gas-phase reaction IrCl3 + HI → IrCl2I + HCl by ωB97M-V//ωB97X-D3(BJ) (remark: this method missed its lab check on transition metals' reaction enthalpies; strong spin-orbit coupling is left out) => H(products) − H(reactants) at 298 K -51.8 kJ mol⁻¹, reaction free energy ΔG at 100 °C and 1 bar -50.3 kJ mol⁻¹, reaction free energy ΔG at 200 °C and 1 bar -49.8 kJ mol⁻¹, reaction free energy ΔG at 300 °C and 1 bar -49.3 kJ mol⁻¹, reaction free energy ΔG at 400 °C and 1 bar -48.8 kJ mol⁻¹
NiCp2 adsorbed on bare Ru(0001), adsorbed without dissociation, 0.99/nm² by rev-vdW-DF2 (remark: partly dissociated, with a bond stretched by over 18%) => shortest bond from adsorbate Ni to surface Ru 2.36 Å
the gas-phase dissociation Zr(CH2SiMe3)Cl3⁻ → ZrCl3 + CH2SiMe3⁻ by ωB97M-V//ωB97X-D3(BJ) (remark: not checked against measurements) => energy change on dissociation at 0 K 3.62 eV
vacancy-compensated Yb-doped ZrO2 (monoclinic, P21/c) with 12.5% Yb on cation sites and 3.12% vacancies on O sites, stress-free, Zr28Yb4O62 SQS supercell, one configuration by r2SCAN+rVV10 => effective coordination number of Yb 6.5, mean bond distance of Yb to its bonded neighbours 2.233 Å, effective coordination number of Zr 6.5, mean bond distance of Zr to its bonded neighbours 2.136 Å, effective coordination number of O 3.4, mean bond distance of O to its bonded neighbours 2.146 Å
4H-SiC in P63mc, Ir on Si's site, on the hexagonal site of Si, net spin 1 μB at charge 0 and 2 μB at charge -1 by HISS (remark: such values missed their lab check) => free-to-bound emission linewidth at 0 K (electron capture in charge state 0) 0.37 eV, 0 K emission peak width (FWHM) for capture of a VBM hole by the -1 charge state 0.37 eV
wurtzite beryllium monoxide, Si_Be center, defect charge of +2 by r2SCAN => Si self-force constant along the softest principal axis 44.2 eV/Å², intermediate principal value of the onsite force-constant tensor Φii of the silicon atom 49.2 eV/Å², on-site IFC of Si (stiffest axis) 49.2 eV/Å²
the gas-phase reaction Hf(CH3O)(MeCp)2(CH3) + SiH3OH → Hf(OSiH3)(CH3O)(MeCp)(CH3) + MeCpH, second reactant: a molecular model of a lone silanol, in its smallest model; surface modeled: silica; MeCpH: 1-methylcyclopentadiene by ωB97X-D3(BJ) => 298 K reaction entropy at 1 bar 45.9 J/(mol K), ΣZPE(products) − ΣZPE(reactants) -4.5 kJ mol⁻¹
cyclo[C(CH2CH3)(SiI2)CHCHCHCH]_ads → cyclo[C(CH2CH3)(SiI)CHCHCHCH]_ads + I_ads at the Ni/Si-terminated NiSi(111) surface by RPBE//rev-vdW-DF2 (remark: the top lies below the separated reactants or products) => reaction barrier measured from the adsorbed reactant -0.02 eV